crystal, space group, system, method, remark, result
Ca3Fe2O5Br2, "I4/mmm, #139", -1.5% isotropic strain within the (001) plane, r2SCAN+D3(BJ), -, lattice parameter a 3.798 Å; cell parameter along the c axis 25.43 Å; ρ 4.271 g/cm3; average nearest-neighbor distance 2.242 Å; shortest O–neighbor distance in the first coordination shell 1.911 Å; longest O bond length in the first coordination shell 1.915 Å
CrCo7, "P4/mmm, #123", +3% isotropic strain within the (001) plane, PBEsol, doubtful, lattice parameter a 5.047 Å; cell parameter along the c axis 3.327 Å; ρ 9.102 g/cm3; average nearest-neighbor distance 2.438 Å; shortest Co–neighbor distance in the first coordination shell 2.437 Å; longest Co bond length in the first coordination shell 2.528 Å